Crystal & Space group & Case & Functional & HSE06 refractive index at 589 nm & Birefringence at 589 nm from the HSE06 band structure \\
\hline
rock-salt SrTe & No. 225 & wavelength: 589 & HSE06 & 2.46 & 0.000 \\
Ba2ZrTeO6 & Fm-3m & wavelength: 589 & HSE06 & 2.30 & 0.000 \\